Calculated properties

interstitial H near the interface of Al2O3 on cation-terminated In0.5Ga0.5As(001) (0.1 Å into the amorphous Al2O3 from interface 1, the upper cation-terminated (001) face of In0.5Ga0.5As against Al2O3, bonded to 1 O at charge +1, bonded to 1 O at charge -1) was studied in TASK (remark: one site in one model; one charge is only metastable; the H stays a proton, with its electrons on the stack's own atoms; its depth differs with its charge; the same calculation in HSE06 missed its lab check), where its E(+1/0) − EV, with EV of In₀.₅Ga₀.₅As equals 1.12 eV and its E(+1/-1) − EV, with EV of In₀.₅Ga₀.₅As equals 0.98 eV.